tetragonal AgSO4 (silver(II) sulfate) (space group I-4, no. 82), nitrogen atom occupying an oxygen lattice site (N_O), 1-in-16 replacement / DFT-PBEsol / electronic DOS in a window of about ±0.4 eV centered on the Fermi energy: 0.317 states/eV per atom
(110)-oriented tetragonal Ti5S4 surface (space group I4/m, no. 87), 19.7 Å thick film / DFT-HSE06 / electronic DOS in a window of about ±0.2 eV centered on the Fermi energy: 0.484 states/eV per atom
(100)-oriented orthorhombic ordered Mg0.75Zn0.25O surface (space group Imm2, no. 44), 5.2 Å thick film / PBEsol+D3(BJ)+U (remark: doubtful: it includes the strain energy of another functional's geometry) / surface energy per unit area: 1.6 J/m²
tetragonal ScRhCu2 (space group I4/mmm, no. 139) / PET-OMAD-S (machine-learned potential) / compression modulus: 142 GPa
(11-20)-oriented hexagonal KPbP surface (space group P6_3mc, no. 186), 8.3 Å thick film / DFT-HSE06 / surface energy per unit area: 0.4 J/m²
monoclinic W5Si3 (pentatungsten trisilicide) (space group C2/c, no. 15), hafnium atom occupying a tungsten lattice site (Hf_W) (15-fold site), 1-in-20 replacement / WC / electronic DOS in a window of about ±0.4 eV centered on the Fermi energy: 0.518 states/eV per atom
monoclinic La6In2Au10Ag3Ga9 (space group P2, no. 3), two widely spaced dopants / HSE03 / electronic DOS in a window of about ±0.4 eV centered on the Fermi energy: 0.446 states/eV per atom
triclinic Cu3AgCd2Ge2S2Te6 (space group P1, no. 1) / DFT-r2SCAN / energy relative to the composition-weighted average of Cu2CdGeSTe3 and Ag2CdGeSTe3 in their Cm forms: 3.334 meV per atom
tetragonal Ti3RuCoCu (space group P4mm, no. 99) / DFT-PBEsol / cell length a: 3.005 Å / c: 9.027 Å
V4N3, (100) surface slab, around 8 Å in thickness / PBEsol+DMFT / calculated band gap Eg: 0.0 eV
SbTe5 (space group P2/m), Sn substituting for Sb, 1 in 4 / r²SCAN+SOC (remark: doubtful: it includes the strain energy of another functional's geometry) / substitutional energy: -0.3 eV
orthorhombic Sr2Pd3ZnAl2Ga2 (space group I2_12_12_1, no. 24) / DFT-HSE06 / calculated band gap Eg: 0.0 eV
Hg2Sb2O7 (space group Fd-3m), neutral O vacancy (4-fold site), 44-atom cell, from the pure elements / DFT-PBEsol / E_form: 1.9 eV
triclinic Pb7SSe2Te4 (space group P1, no. 1), bismuth atom occupying a tellurium lattice site (Bi_Te) (site 4 of 4), 1-in-8 replacement / DFT-r2SCAN / calculated largest energy gap near the Fermi level: 0.500 eV / calculated E_LUMO − E_HOMO: 0.000 eV
(110)-oriented tetragonal MgTiTa surface (space group P4/nmm, no. 129), 9.2 Å thick film / DFT-PBEsol / surface energy per unit area: 1.8 J/m²
triclinic FeSi4As2P2 (space group P1, no. 1) / DFT-r2SCAN / mean atomic volume: 17 Å³ per atom
CaO (space group P63/mmc), (0001) surface, 9.5 Å film / DFT-PBEsol / electron affinity: 1.3 eV [lab value: CaO (Fm-3m): electron affinity 0.8 eV (approximate)]
wurtzite-stannite MgCu2SiSe4, antimony atom occupying a silicon lattice site (Sb_Si), 1-in-4 replacement / MACE-MPA-0 (machine-learned potential) / substitutional energy: 1.3 eV
tetragonal TaRuAu (space group I4mm, no. 107), gallium atom occupying a gold lattice site (Ga_Au), 1-in-9 replacement / DFT-PBEsol / calculated E_LUMO − E_HOMO: 0.000 eV
tetragonal Cs2MoOF5 (space group I4mm, no. 107) / DFT-HSE06 / cell length a: 6.588 Å / c: 9.250 Å / ρ: 3.910 g/cm^3 / mean NN distance: 2.182 Å / shortest interatomic contact: 1.688 Å
RhNiCu4 (space group P4/mmm), (110) surface, 5.4 Å film / DFT-r2SCAN (remark: doubtful) / WF: 4.8 eV
monoclinic La2PtPdAsP (space group Cm, no. 8) / DFT-r2SCAN / enthalpy of formation: -1.5 eV atom⁻¹
orthorhombic Cd3Se2Te (space group Imm2, no. 44), phosphorus atom occupying a selenium lattice site (P_Se), 1-in-10 replacement / DFT-HSE06 (remark: doubtful: it includes the strain energy of another functional's geometry) / substitutional energy: 2.6 eV
(001)-oriented monoclinic Zr2Ti2C3 surface (space group C2/m, no. 12), 5.3 Å thick film / DFT-r2SCAN / mean NN distance: 2.129 Å / film thickness (nucleus to nucleus): 3.537 Å / shortest interatomic contact: 2.066 Å